Task: estimate the ωB97X-D3(BJ) result for gaseous TaCl5(CO)⁺ (doublet, cation of: carbonylpentachlorotantalum).
Answer: ZPVE 0.394 eV, lowest vibrational frequency in the harmonic approximation 65 cm^-1 and highest harmonic frequency ω_max 2343 cm^-1

Task: estimate the r2SCAN+rVV10//rev-vdW-DF2 result for the reaction Ti(CH3C(CH2)CH3)(N(CH3)2)2Cl* → Ti(N(CH3)2)2Cl* + CH3C(CH2)CH3* on Al-terminated Al3Ti(110) (remark: the same calculation in rev-vdW-DF2 missed its lab check; may include the slab's own magnetism).
Answer: E_a from the adsorbed reactant 0.46 eV

Q: What does PBEsol ΔSCF on HSE06 geometries give for a Ga atom (bonded to 1 H at 1.83 Å and 4 N at 1.99 to 2.04 Å; bonded to the added H; 6.1 Å into the Al0.25Ga0.75N from the interface at the N face (000-1) of GaN) at interstitial H (charge -1; 5.4 Å into the Al0.25Ga0.75N from the interface at the N face (000-1) of GaN) in a stack of fully strained Al0.25Ga0.75N epilayer on GaN(0001) (remark: atoms' shifts narrowly missed their lab check; one small model of the interface; the alloy is an ordered stand-in; includes this model's interface dipole)?
A: The Ga 2p binding energy minus its average over interior sites of the GaN without the defect is -0.58 eV, the initial-state contribution to the Ga 2p core-level shift relative to the mean line position inside defect-free GaN is -0.58 eV and the ΔE_B(Ga 2p), final-state component, referred to the average line inside the GaN in the defect-free structure is 0.00 eV.

Q: What does HSE give for a Si atom (bonded to 1 H at 1.55 Å, 1 O at 1.73 Å and 3 Si at 2.40 to 2.52 Å; bonded to the added H; 2.0 Å into the Si from the interface) at interstitial H (charge -1; 2.5 Å into the Si from the interface) in a stack of SiO2 on Si(001) (model 2) (remark: one small model of the interface)?
A: The q_IAO(Si) in the ground state is 0.52 e.

Task: estimate the CCSD(T)//PBE0-D3(BJ) result for the gas-phase reaction AlMe2(vinyl) → AlHMe2 + C2H2 (remark: not checked against measurements).
Answer: H_TS − H_reactants at 298 K, single step 194.5 kJ/mol

Q: What does r²SCAN give for an Cs atom inserted into amorphous SiO2 (charge +1, mean over cells) (remark: a learned potential made the glass)?
A: The Q_Bader(Cs) at the initial minimum of the migration path is 0.94 e, the M_tot (initial state of migration) is 0 μ_B, the d_NN(Cs) in the initial state of migration is 3.23 Å and the strain energy of the amorphous host at the initial state of the hop is 0.19 eV.

Q: What does DFT-LDA give for Sr/Ge co-substituted wurtzite AlN with cation-site fractions of 8.33% Sr and 8.33% Ge (stress-free, one quasi-random Al40Sr4Ge4N48 cell)?
A: The static relative permittivity ε_r normal to c at constant strain is 9.11 and the ε_33^S (static) is 11.50.

Q: What does transition-state theory on rev-vdW-DF2//r2SCAN+rVV10 give for the reaction HfCl4 → HfCl3* + Cl* at a full inhibitor layer of butanal (bound by butanal → C4H7O* + H*; 3.8 per nm²), less one molecule per cell, on bare C54-phase TiSi2(001) (1.57 nm² cell, gas at 10 Pa) (remark: not checked against measurements; other bonds change too; the inhibitors move aside, over an unknown barrier; the slab has a lower form; with estimated vibrations)?
A: The log k_b (base 10, backward reaction, s⁻¹) at 250 °C is 12.4 and the log10(r_fwd / s⁻¹) per site at 250 °C, reverse reaction neglected is 4.1.

Task: estimate the ωB97X-D3(BJ) result for gaseous ZrF2(NH2)⁺ (singlet, cation of: amidodifluorozirconium).
Answer: Hirshfeld charge of the zirconium atom 1.37 e, partial charge per F atom (Hirshfeld) -0.20 e and stockholder (Hirshfeld) charge on the amido ligand 0.04 e

Task: estimate the HSE06 on r2SCAN+rVV10 geometries result for zinc-blende-type GaN alloyed with Mg and Nb at cation fractions of 8.33% and 4.17%, respectively (stress-free, one quasi-random Ga42Mg4Nb2N48 cell) (remark: this method missed its lab check).
Answer: calculated VBM–CBM gap (counting any defect levels) 2.5 eV

Task: estimate the LAK on r2SCAN geometries result for an O atom (bonded to 1 In, 1 Ga and 1 Zn; 1.82 Å from the defect) at interstitial H (charge +1; as a hydroxyl; nearest metals In at 2.5 Å, Zn at 2.7 Å, In at 2.8 Å, Ga at 2.9 Å and In at 3.1 Å) in amorphous In-Ga-Zn-O (In:Ga:Zn = 2:1:2) (remark: such values missed their lab check; a learned potential made the glass).
Answer: ¹⁷O QCC (C_Q) 3.44 MHz

Q: What does HSE give for oxygen vacancy in amorphous In–Ga–Zn–O (In:Ga:Zn = 4:2:3) (168-atom sample no. 4) (remark: a learned potential made the glass; not checked against measurements)?
A: The percolation barrier for migration, referenced to the deepest site, charge +2 is 1.31 eV.

Q: What does HSE06 on r2SCAN geometries give for an O atom (bonded to 3 In; to 4 In without the defect; 2.73 Å from the defect) at interstitial H (charge -1; as a hydroxyl; nearest metals In at 2.6 Å, In at 2.7 Å, In at 2.8 Å, In at 2.9 Å and In at 3.0 Å) in glassy In2O3 (remark: such values missed their lab check; a learned potential made the glass; metals trap two of the electrons, and in HSE06 such forms are almost never as stable as charge +1; includes a lasting rearrangement of the glass)?
A: The ¹⁷O QCC (C_Q) is 5.86 MHz.

Q: What does r2SCAN with semicore states give for an O atom (bonded to 2 Ga and 1 Zn at 1.84 to 2.08 Å) in amorphous ternary oxide containing gallium and zinc in a mole ratio of 5 to 1 (defect-free, quenched sample 2) (remark: such values missed their lab check; a learned potential made the glass)?
A: The ¹⁷O QCC (C_Q) is 3.48 MHz.

Task: estimate the r²SCAN result for Ga/Lu co-substituted wurtzite AlN with cation-site fractions of 12.5% Ga and 12.5% Lu (stress-free, one quasi-random Al36Ga6Lu6N48 cell) (remark: the same calculation in r2SCAN+rVV10 missed its lab check).
Answer: k_t² 7.7 %

Q: What does HSE06 (partly with r2SCAN force constants) + T-matrix and Boltzmann transport give for a substitutional N impurity at the O site (N_O) in rutile tin dioxide [P42/mnm] (neutral, 1 unpaired electron, 1e20 defects/cm³, averaged over directions) (remark: the same calculation in r2SCAN missed its lab check; leaves out scattering by the defect's spin or reorientation)?
A: The phonon thermal conductivity degradation (T = 300 K) is 2.9 % and the excess thermal resistivity at 300 K is 0.63 m K/kW.

Q: What does dielectric-dependent range-separated hybrid r2SCAN give for free-standing 2H-WS2 monolayer with an S interstitial inside the layer (remark: the same atoms are lower as another defect; a charge is only barely stable; such values missed their lab check)?
A: The E(+1/+2) - E_VBM is 0.01 eV, the E_CBM - E(+1/+2) is 2.92 eV, the vacuum-aligned ε(+2/+1) is -6.42 eV, the E(-2/-1) - E_VBM is 2.89 eV, the E_CBM - E(-2/-1) is 0.03 eV and the vacuum-aligned ε(-1/-2) is -3.54 eV.

Q: What does RPBE ΔSCF on r2SCAN+rVV10 geometries give for a C atom (in CO; bonded to O, and to Ni of the surface) of reacted Cr(CO)6 (split into C5CrO5 (on Al and Ni) and CO (on Ni)) on clean NiAl(110) slab (coverage 1.08 per nm²) (remark: its lab check passed, but had no case like this; other products may be lower)?
A: The C 1s binding energy (referenced to the Fermi level, calibrated to one measured line) is 285.97 eV.

Task: estimate the r²SCAN result for interstitial hydrogen in amorphous indium gallium zinc oxide (In:Ga:Zn = 3:1:1) (168-atom sample no. 5) (remark: a learned potential made the glass; the activation energy is too high, to judge by measurements).
Answer: percolation barrier for migration, referenced to the deepest site, charge +1 1.31 eV

Task: estimate the HSE06 on r2SCAN geometries result for C2/m β-Ga2O3 with 4.17% Zr-for-Ga substitution (1.6×10²¹ dopants per cm³) (periodic array of neutral dopants, site beside 6 O, at the undoped r2SCAN lattice, site symmetry m, no spin-orbit coupling) (remark: this method missed its lab check).
Answer: E_F − E_V 5.511 eV, absorption-edge blueshift 1.386 eV, optical effective mass of the conduction electrons 0.457 m₀ and ħω_p 2.19 eV

Q: What does r2SCAN ΔSCF on r2SCAN+rVV10 geometries give for a C atom (bonded to 2 H and 2 C; C-C 1.52 Å) of intact adsorbed BuSH on clean Ir(111) surface (coverage 0.98 per nm²) (remark: not checked against measurements)?
A: The core-level C 1s binding-energy shift (relative to C bonded to 2 H and 2 C in gaseous BuSH, 1.52 and 1.53 Å from its heavy neighbours, after adding the adsorbate-free surface's work function) is -0.74 eV, the initial-state part of the C 1s shift (relative to C bonded to 2 H and 2 C in gaseous BuSH, 1.52 and 1.53 Å from its heavy neighbours, after adding the adsorbate-free surface's work function) is 1.12 eV and the final-state (screening) part of the C 1s shift (relative to C bonded to 2 H and 2 C in gaseous BuSH, 1.52 and 1.53 Å from its heavy neighbours, after adding the adsorbate-free surface's work function) is -1.86 eV.

Task: estimate the r2SCAN-D4/SMD//B3LYP-D4 result for the aqueous cleavage of the Si-O bond of Si(OH)3-OC2H5 (a cluster model of deposited SiO2) by HF2⁻ (3 further explicit waters, etchant at 1 mol/L, associative path) (remark: this method missed its lab check).
Answer: reactant-complex free energy at 25 °C, referenced to the free reactants 0.8 kJ/mol, free energy of TS1 (Si–F formation with H transfer) relative to the isolated reactants at 25 °C 45.2 kJ/mol, Gibbs free energy at 25 °C of adduct intermediate Int1 referenced to the infinitely separated reactants 25.7 kJ/mol, free energy of the second transition state (2 hydrogen transfers) with respect to the isolated reactants at 25 °C 34.3 kJ/mol, ΔG of the second intermediate vs. separated reactants (adduct, 25 °C) 21.2 kJ/mol and ΔG of the product complex vs. separated reactants (25 °C) -15.1 kJ/mol

Task: estimate the r2SCAN+rVV10 result for the band of the bend of SiH bonded to Ge and two Si (2 modes per cell) at the reacting site before the step Cl* + H* → HCl(g) (at two bonded surface atoms (Si-Cl and Ge-H)) on otherwise H-terminated Si(110) (1.3 nm² cell).
Answer: harmonic freq. (intensity-weighted avg.) 628 cm^-1 and harmonic wavenumber after deuteration (H → D) 473 cm^-1

Task: estimate the PBEsol on HSE06 geometries result for a substitutional Mn impurity at the Ga site (Mn_Ga) in wurtzite gallium nitride (charge +2, spin 1, about C3v symmetry, nucleus: Ga with 4 N at 1.92 to 2.05 Å, 3.21 Å from the atom with the most spin, mean of 9 alike) (remark: the isotropic part lacks core polarization).
Answer: A_iso(⁶⁹Ga) 24.7 MHz and b(⁶⁹Ga) (axial hf term, A∥ = a + 2b) 2.43 MHz

Task: estimate the r2SCAN+rVV10 result for a substitutional In impurity at the Cd site (In_Cd) in hexagonal cadmium sulfide.
Answer: shortest In–S separation, defect charge +1 2.46 Å and distance of the In atom from the lattice site, charge +1 0.01 Å

Task: estimate the r2SCAN with semicore states result for an O atom (bonded to 1 In, 1 Ga and 1 Zn at 1.82 to 2.04 Å) in amorphous In-Ga-Zn-O (In:Ga:Zn = 1:1:2) (defect-free, quenched sample 5) (remark: such values missed their lab check; a learned potential made the glass).
Answer: ¹⁷O QCC (C_Q) 5.35 MHz

Task: estimate the LAK on r2SCAN geometries result for an O atom (bonded to 2 In and 1 Zn; to 2 In and 2 Zn without the defect; 2.30 Å from the defect) at an O vacancy (charge +2; the missing O was bonded to 4 In; nearest metals In at 2.4 Å, In at 2.4 Å, In at 2.5 Å, In at 2.7 Å and Zn at 3.0 Å) in amorphous ternary oxide containing indium and zinc in a mole ratio of 1 to 2 (remark: such values missed their lab check; a learned potential made the glass; the structure isn't a minimum in HSE06).
Answer: ¹⁷O QCC (C_Q) 2.60 MHz

Task: estimate the r²SCAN result for Mo at the Σ7 (0001) twist GB in hcp Ru (substituting on the most compressed Ru site, one solute atom per 1.33 nm²) (remark: this method missed its lab check).
Answer: solute segregation energy, referenced to a substitutional site in bulk Ru (negative values favour segregation) -0.05 eV

Q: What does r2SCAN+rVV10 give for the reaction Ta-O + H2O → Ta-OH + H-O of one molecule with one Ta-O bond in Ta2O5 with an amorphous structure (at one 1.92 Å bond picked for a low product, with the attacked Ta bonded to 6 O, and the leaving O to 2 Ta at an angle of 143° to the bond) (remark: barely checked against measurements; a learned potential made the glass; other bonds change too; probably about 0.2 eV too low, to judge by coupled cluster on molecules; the search is unsure in glasses with a metal; includes the molecule's move from another atom, where it may react more easily; the attacked bond doesn't fully break)?
A: The ΔE‡ relative to the molecule's lowest minimum beside the bond is 1.23 eV.

Task: estimate the BEEF-vdW on rescaled rev-vdW-DF2 geometries result for subsurface interstitial H under the Al-terminated γ-TiAl(110) surface (indices of the four-atom cell, 1.5 H atoms/nm², most stable site up to 2.15 Å deep) (remark: the same calculation in rev-vdW-DF2 missed its lab check on pure metals).
Answer: E_abs(H) vs. ½ H2(g) (exothermic if < 0) 0.16 eV and energy relative to the adsorbed state H* 0.54 eV

Q: What does ωB97M-V//ωB97X-D3(BJ) give for RuCl4 + SiH3 → RuCl3 + SiH3Cl (abstraction, gas phase) (remark: this method missed its lab check on activation energies; a ground state's spin is unsure)?
A: The enthalpy of activation at 298 K (doublet pathway, from separated reactants) is -0.3 kJ/mol.

Task: estimate the r2SCAN with HSE06 band edges + a polaron self-interaction correction result for a substitutional Pt impurity at the In site (Pt_In) in indium gallium zinc oxide [R3m] (remark: spin-orbit coupling matters here, and is left out; less sure for a partly filled d or f shell; the host's gap may be too narrow).
Answer: E(0/+1) - E_VBM 2.65 eV and E_CBM - E(0/+1) 0.37 eV